First-principles data

Q: What does r2SCAN meta-GGA give for the Mo$_{\mathrm{Ga}}$ defect in CuAu-I Ga$_{0.5}$Al$_{0.5}$As (ordered phase of the alloy) (remark: this charge state isn't settled)?
A: The nearest-neighbor Mo-As distance (charge state 0) is 2.46 Å, the magnitude of the Mo displacement from its lattice site for defect charge 0 is 0.01 Å, the nearest-neighbor Mo-As distance (charge state -1) is 2.45 Å and the magnitude of the Mo displacement from its lattice site for defect charge -1 is 0.01 Å.